Computed values

compound & symmetry & system & method & remark & isotropic ²⁷Al hyperfine coupling a [MHz] & axial ²⁷Al hyperfine coupling b (A∥ = a + 2b) [MHz] \\
\hline
corundum (Al2O3) & - & Ca_Al defect, charge +2, spin 3/2, about C3 symmetry, nucleus: Al with 6 O at 1.80 to 2.13 Å, 2.13 Å from the atom with the most spin, mean of 3 alike & HSE06 & the ground state is unsure; the isotropic part lacks core polarization & -8.46 & 0.24 \\
wurtzite AlN & P63mc & Si on Al's site next to interstitial N, charge -1, spin 1/2, about C1 symmetry, nucleus: Al with 4 N at 1.89 to 1.91 Å, 2.69 Å from the atom with the most spin & r²SCAN on HSE06 geometries & this charge is never the stable one; the isotropic part lacks core polarization & -3.67 & 6.69 \\
C & Fd-3m, No. 227 & O_C–Al_C, charge 0, spin 1/2, about Cs symmetry, nucleus: Al with 1 O at 1.71 Å and 3 C at 1.77 to 1.80 Å, part of the defect, 2.66 Å from the atom with the most spin & r²SCAN on HSE06 geometries & the isotropic part lacks core polarization & -3.34 & 1.16 \\
monoclinic Ga2O3 & - & Mg_Ga–Al_Ga, charge +1, spin 1, on the Ga site with 6 O at a mean 2.00 Å and the Ga site with 6 O at a mean 2.00 Å, about C1 symmetry, nucleus: Al with 6 O at 1.88 to 2.00 Å, part of the defect, 4.9 Å from the atom with the most spin & r²SCAN on HSE06 geometries & the isotropic part lacks core polarization & -7.87 & 0.42 \\
bixbyite In2O3 & - & Al_In–Al_In, charge +1, spin 1/2, on the In site with 6 O at a mean 2.18 Å and the In site with 6 O at a mean 2.19 Å, about C1 symmetry, nucleus: Al with 5 O at 1.84 to 1.95 Å, part of the defect, 2.85 Å from the atom with the most spin & r²SCAN on HSE06 geometries & the isotropic part lacks core polarization & -2.73 & 0.45 \\
ordered Hf0.5Zr0.5O2 & Pc, No. 7 & N_O–Al_Hf, polar orthorhombic phase, Hf and Zr in alternate (001) planes, charge +3, spin 1/2, on the O site with 2 Hf and 1 Zr at a mean 2.11 Å, about C1 symmetry, nucleus: Al with 4 O at 1.79 to 1.89 Å, 1 N at 1.94 Å, 1 Hf at 2.91 Å and 1 Zr at 2.93 Å, part of the defect, 1.94 Å from the atom with the most spin & HSE06 & the isotropic part lacks core polarization & 32.7 & 5.18 \\
zircon-type ZrSiO4 & - & V_O–Al_Si, charge +2, spin 1/2, about C1 symmetry, nucleus: Al with 4 O at 1.69 to 1.85 Å, part of the defect, 2.83 Å from the atom with the most spin & HSE06 & the isotropic part lacks core polarization & -0.01 & 0.77 \\
monoclinic ZrO2 & P21/c & Al on Zr's site next to Cl on O's site, charge -1, spin 1/2, on the O site with 3 Zr at a mean 2.09 Å, about C1 symmetry, nucleus: Al with 5 O at 1.82 to 2.03 Å and 1 Cl at 2.33 Å, part of the defect, 4.64 Å from the atom with the most spin & r²SCAN on HSE06 geometries & the isotropic part lacks core polarization & -0.28 & 0.07 \\